First-principles data

crystal	space group	system	measured	functional	result
monoclinic F5 Ge1 O2 P1	No. 5	gap: HSE06, wavelength: 589, thickness: 500	-	an independent-particle absorption spectrum (r2SCAN, shifted to HSE06's gap)	constringence 92.4
tetragonal Bi1 K1 O4 Pd2	No. 123	-	-	r2SCAN+rVV10	modulus of elasticity in shear 54 GPa; Young's modulus of elasticity 137 GPa
trigonal Ca1 Cl2	No. 164	-	-	DD-RSH-CAM	calculated DD-RSH-CAM direct–fundamental gap difference E_g,dir − E_g 0.00 eV
monoclinic Cl4 Cr2 Mg1 O2	No. 14	-	-	r2SCAN+rVV10	enthalpy of formation -2.11 eV atom⁻¹
alpha-LiAlO2	No. 166	start: r²SCAN	-	GW (G₀W₀@r2SCAN)	calculated E_g 10.20 eV
Na2SeO4	Fddd	-	-	DFT (r2SCAN)	magnetic moment 0.00 μB/atom
monoclinic Al1 O4 Sb1	No. 13	-	-	DFT (r2SCAN)	mass density 5.89 g/cm³; decomposition energy (negative if stable) 11 meV/atom; E_coh 5.22 eV atom⁻¹
rhombohedral Be2 C1 Ge2 Th3	No. 166	-	-	DFT (r2SCAN)	modulus of elasticity in shear 87.8 GPa; Young's modulus of elasticity 212 GPa
Mn3Os	Cmcm	-	-	DFT (r2SCAN)	volume per atom 13.8 Å3/atom
tetragonal Mn1 O2 Rb1	No. 81	-	-	DFT (r2SCAN)	mass density 4.31 g/cm³; E_coh 4.26 eV atom⁻¹; density of states at the Fermi level 0.21 per eV per atom
monoclinic Ca2 O6 Sb1 Y1	No. 14	-	-	DFT (r2SCAN)	mass density 4.91 g/cm³; decomposition energy (negative if stable) -31 meV/atom; E_coh 5.73 eV atom⁻¹
orthorhombic Co2 Ga3 U3	No. 63	-	-	DFT (r2SCAN)	volume per atom 19.1 Å3/atom
triclinic K5 Mo11 O31	No. 1	-	-	r2SCAN+U	volume per atom 12.8 Å3/atom
tetragonal Ce1 N4 Na1 Si2	No. 82	-	-	DFT-PBE	volume per atom 12.4 Å3/atom
Hf3Pt4	R-3	-	-	DFT (r2SCAN)	enthalpy of formation -1.17 eV atom⁻¹
tetragonal Ni4 Sb4 Th3	No. 121	-	-	DFT (r2SCAN)	mass density 8.75 g/cm³; decomposition energy (negative if stable) 231 meV/atom; E_coh 4.91 eV atom⁻¹
rhombohedral Mo1 O4 Rb2	No. 160	-	-	r2SCANh	calculated E_g 5.62 eV
monoclinic K2 Na1 S3 Sb1	No. 9	-	-	DFT (r2SCAN)	calculated E_g 2.80 eV
rhombohedral Mn1 Mo2 O7	No. 148	-	-	PET-OMat, quasi-harmonic to first order (on a structure that the potential relaxed and DFT didn't)	α_L (directional avg., 300 K, ML potential) 14.2 ×10⁻⁶ K⁻¹; mean Grüneisen constant at 300 K using a machine-learned force field 0.34; MLIP-predicted coefficient of thermal expansion α_a at 300 K 31.4 ×10⁻⁶ K⁻¹; α_b (300 K, MLIP) 31.4 ×10⁻⁶ K⁻¹; linear thermal expansion coefficient α_c at 300 K calculated with a machine learning interatomic potential -20.4 ×10⁻⁶ K⁻¹
orthorhombic Mg1 Mn1 Te3 V1	No. 38	-	-	DFT (r2SCAN)	volume per atom 24.7 Å3/atom
orthorhombic Cu1 Mn2 O4	No. 74	-	-	hybrid DFT (HSE06)	E_g (HSE06) 0.27 eV
GaVO4	I-4	-	-	DFT (r2SCAN)	volume per atom 19.4 Å3/atom
monoclinic As1 Be1 Na1 O4	No. 7	-	-	DD-r2SCANH with spin-orbit coupling	offset of the lowest direct gap above the band gap computed with DD-r²SCANH 0.15 eV
rhombohedral Ga1 O3 Ta1	No. 148	-	-	DFT (r2SCAN)	volume per atom 16.5 Å3/atom
orthorhombic H1 La2 Li1 O3	No. 71	-	-	derived from G0W0 with the Bethe-Salpeter equation (from r2SCAN)	calculated absolute difference between the optical band gap and 5.2 eV 1.67 eV
cubic Cr1 Li1 S1	No. 216	-	-	hybrid DFT (HSE06)	calculated smallest valence-to-conduction band separation at the same k-point 1.25 eV; mass density 3.08 g/cm³
laitakarite (Bi4Se3)	No. 166	-	-	r2SCAN+rVV10	mass density 8.30 g/cm³; decomposition energy (negative if stable) 5 meV/atom; E_coh 2.92 eV atom⁻¹; density of states at the Fermi level 0.04 per eV per atom
orthorhombic Bi1 Pt1 Sr2	No. 63	-	-	DFT-PBE	mass density 7.37 g/cm³; decomposition energy (negative if stable) 161 meV/atom; E_coh 3.54 eV atom⁻¹; density of states at the Fermi level 0.54 per eV per atom
monoclinic Ba1 Cd1 O6 Si2	No. 15	-	-	DFT (r2SCAN)	electronic contribution to the dielectric constant from r2SCAN 3.13
Y2PbB2	P-6m2	-	-	DFT (r2SCAN)	largest atomic magnetic moment 0.07 Bohr magnetons; J_s 0.05 T; absolute value of the spin polarization at E_F 11 %; E(lowest non-FM order) − E(FM) 6 meV per magnetic atom
monoclinic Mo1 O6 V2	No. 12	-	-	DFT (r2SCAN)	largest atomic magnetic moment 1.22 Bohr magnetons; J_s 0.50 T; absolute value of the spin polarization at E_F 100 %; E(lowest non-FM order) − E(FM) 50 meV per magnetic atom
rhombohedral Cl2 O8 Zn1	No. 148	-	Cl2 O8 Zn1 (phase not stated): formation enthalpy = -247.86 kJ/mol, or -0.23354 eV/atom (298 K, solution calorimetry)	r2SCAN+rVV10	enthalpy of formation -0.28 eV atom⁻¹